| Crystal | Symmetry | Functional | Bulk modulus B [GPa] |
|---|---|---|---|
| Al$_7$MgO | P4/nmm, no. 129 | r²SCAN | 61 |
| AuIr$_9$Zr$_6$Hf$_4$Ge$_2$Sb$_8$ | Cm, no. 8 | r2SCAN+rVV10 | 166 |
| Sn$_3$Ca$_9$Si$_4$O$_{16}$I$_8$ | P1, no. 1 | r2SCAN+rVV10 | 37 |
| TaNbNi4Zn2 | P4/mmm | r²SCAN | 202 |
| Ir4BeSi2 | Pnma | r²SCAN | 273 |
| Ge$_3$Sb$_4$Se$_9$S$_3$ | R3c, no. 161 | r²SCAN | 25 |
| GaYC$_3$ | P6/mmm, no. 191 | r²SCAN | 144 |
| AlGeBO$_5$ | Pnnm, no. 58 | r²SCAN | 199 |